Computed values

According to r²SCAN+rVV10, AgSb2 (space group P-3m1) has a spectral width of the indefinite-permittivity range of 0.00 eV and a ⟨ε_2^inter⟩ (800–2500 nm) of 33.
At the r²SCAN+rVV10 shifted to the HSE06 gap level, BaPuBr4 (space group C2/c) shows an index of refraction for b-polarized light (589 nm) of 2.03, an index of refraction for 589 nm light polarized perpendicular to the bc-plane of 2.08 and a n (E ∥ c, λ = 589 nm) of 3.00.
According to DFT (r2SCAN), smithite (AgAsS2) (space group C2/c) has a number of 4d electrons per silver atom in filled states of 9.9, a barycentre of the filled part of the Ag 4d band referenced to the valence band edge E_v of -3.06 eV, a number of 4s electrons per arsenic atom in filled states of 1.8, a barycentre of the filled part of the As 4s band referenced to the valence band edge E_v of -10.42 eV, a number of 4p electrons per arsenic atom in filled states of 2.7 and a number of 3p electrons per sulfur atom in filled states of 4.6.
According to DFT (r2SCAN), Ca2CuGe (space group P2_1/m) has an average Ca Bader charge of 1.34 e, an average Cu Bader charge of -1.02 e and an average Ge Bader charge of -1.66 e.
According to r²SCAN+U shifted to the HSE06 gap, BeMoF5 (space group C2/c) has a photon energy hν at the 1 per micron onset of direct absorption of 4.88 eV, a calculated E_onset − E_g of 0.52 eV, a photon energy hν at the 10 per micron onset of direct absorption of 4.93 eV, a 589 nm absorption coefficient due to k-conserving transitions of 0.00 per μm and an ideal solar cell efficiency for a 0.5 μm thick absorber with direct absorption only of 0.0 %.
According to r²SCAN+U, RbCoF3 (space group Cmcm) has a magnetization of 0.16 T.
According to DFT (r2SCAN), alpha-beryllium hydride has a bulk/shear modulus ratio of 1.03, a compressional wave velocity of 8.91 km s⁻¹, a sound velocity v_T (shear mode) of 5.80 km s⁻¹, an average acoustic velocity of 6.36 km s⁻¹, a characteristic Debye temperature Θ of 956 K and a minimum phonon thermal conductivity of 2.9 W/(m·K).
At the r²SCAN+rVV10 shifted to the HSE06 gap level, BaGeSe3 (space group C2/m) shows a n(589 nm) at 20° from c of 2.58, an index of refraction for b-polarized light (589 nm) of 2.80 and a 589 nm refractive index along an indicatrix axis inclined at 22° to a of 2.85.
At the r²SCAN+rVV10 level, Na4La2Br9 (space group P-3c1) shows a formation energy of -1.93 eV/atom.
According to DFT (r2SCAN), RbLi3S2 (space group C2/m) has an electron DOS effective mass of 0.40 m_0, an effective conduction band density of states (300 K) of 6.3e+18 per cm³, a CB1–CB2 separation of 0.94 eV, a hole effective mass m_p* of 2.0 m_0, an effective hole mass for density of states calculations of 6.6 m_0 and a valence-band effective DOS at 300 K of 4.2e+20 per cm³.
At the DFT (r2SCAN) level, Nb14RhPd (space group Cmmm) shows a number of 4d electrons per niobium atom in filled states of 4.2, a band center ε_4d − E_F of occupied Nb states of -1.85 eV, a number of 4d electrons per rhodium atom in filled states of 8.2, a band center ε_4d − E_F of occupied Rh states of -3.25 eV, a number of 4d electrons per palladium atom in filled states of 9.1 and a band center ε_4d − E_F of occupied Pd states of -4.09 eV.
According to DFT (r2SCAN), Gd5In3 (space group I4/mcm) has a volume dependence of the magnetic moment, ∂ln m/∂ln V of 0.04 and a bulk modulus B of 51.8 GPa.